Within DFT (r2SCAN), LaCu6Ge2 (space group P4/mmm, #123) is found to have a reflectance (450 nm) of 51 %, a reflectance (550 nm) of 59 %, a reflectance (633 nm) of 61 % and a reflectance (650 nm) of 62 %.
Ca2PdAlO6 (space group P21/c) was studied in DFT (r2SCAN), where its energy of formation equals -2.26 eV/atom.
Within r²SCAN+U, KBaUO4 (space group I4mm) is found to have a quadrupole coupling size (Ba) of 63.3 MHz and a highest NQR line (Ba) of 31.7 MHz.
Within DFT (r2SCAN), Sr3Rh2Zn9 (space group Immm, #71) is found to have a mean Bader charge (Sr) of 1.33 e, a mean Bader charge (Rh) of -0.87 e and a mean Bader charge (Zn) of -0.25 e.
Within DFT (r2SCAN), EuGe2-type calcium disilicide is found to have a permittivity at 633 nm (ε1) of 16 and a permittivity at 633 nm (ε2) of 14.
Y7O6F9 (space group C2, #5) was studied in DFT (r2SCAN), where its hydrostatic bulk modulus equals 111 GPa.
Within r²SCAN+rVV10, C13H16O3 (space group P21, #4) is found to have a nearest neighbours (C–H) of 1.08 Å, a nearest neighbours (C–O) of 1.20 Å and a nearest neighbours (C–C) of 1.33 Å.
Within DFT (r2SCAN), Mg14CrSb (space group P-6m2, #187) is found to have a field gradient Vzz (Sb) of 4.99 ×10²¹ V/m², a field gradient's asymmetry (Sb) of 0.11, a quadrupole coupling size (Sb) of 65.5 MHz and a highest NQR line (Sb) of 19.6 MHz.
Within DFT (r2SCAN), SrZn4Ge3 (space group P4/mmm, #123) is found to have a volume of 19.2 Å³/atom.
Sr2Au6Si3 (space group P-62m, #189) was studied in DFT (r2SCAN), where its mean Bader charge (Sr) equals 1.45 e, its mean Bader charge (Au) equals -0.77 e and its mean Bader charge (Si) equals 0.58 e.
RbBeF3 (space group P212121) was studied in DFT (r2SCAN), where its gap slope with pressure equals 220 meV/GPa, its computed gap slope with log volume equals -3.82 eV, its computed least direct gap slope with log volume equals -3.58 eV and its hydrostatic bulk modulus equals 17.4 GPa.
MnSn5Br12 (space group C2/m, #12) was studied in r²SCAN+U+rVV10, where its electron mass within layers equals 0.35 m_e, its electron density of states mass equals 0.91 m_e, its effective density of conduction states at 300 K equals 2.2e+19 per cm³, its distance to the next conduction band of its spin equals 0.13 eV, its distance to the conduction bottom of the other spin equals 0.01 eV and its hole mass equals 2.1 m_e.
Within DFT (r2SCAN), Mo4Mn3 (space group P6/mmm) is found to have a largest spin moment within a sphere of 2.74 μB.
Pd2GaAl8 (space group C2/m) was studied in DFT (r2SCAN), where its elastic constant (C11) equals 201 GPa, its elastic constant (C12) equals 69.6 GPa, its elastic constant (C13) equals 67.6 GPa, its elastic constant (C22) equals 136 GPa, its elastic constant (C23) equals 68.8 GPa and its elastic constant (C33) equals 217 GPa.
BaAg2Al (space group P63/mmc, #194) was studied in DFT (r2SCAN), where its field gradient Vzz (Al) equals 2.26 ×10²¹ V/m², its field gradient's asymmetry (Al) equals 0.00, its quadrupole coupling size (Al) equals 8.00 MHz and its highest NQR line (Al) equals 2.40 MHz.
Ba3Zn9In2 (space group Immm, #71) was studied in DFT (r2SCAN), where its volume equals 23.3 Å³/atom.